Compound; System; Functional; Remark; Core-level Al 2p3/2 binding energy (from the vacuum level of the adsorbate-free surface, calibrated to one measured line) [eV]
hydroxylated α-Al2O3(0001), with 15.3 bridging OH per nm²; Al atom (bonded to 3 H and N, and to O of the surface) of intact adsorbed AlH3(NMe3), coverage 0.73 per nm²; r2SCAN ΔSCF on r2SCAN+rVV10 geometries; "its lab check passed, but had no case like this; its calibration, in a metal, may not carry over"; 77.40
OH/H-terminated AlN(10-10) (one OH on each top-layer Al, one H on each top-layer N); "surface Al atom (bonded to 3 N, and to 2 F of the adsorbate; 1.6 Å below the adsorbate-free surface's top heavy atom) beside reacted WF6 (turned into F6OW (with O from the slab, on Al)), surface coverage 1.08 nm⁻²"; HSE06 ΔSCF on r2SCAN+rVV10 geometries; "its lab check passed, but had no case like this; the surface is metastable, as it has a lower form; its calibration, in a metal, may not carry over; other products may be lower"; 79.31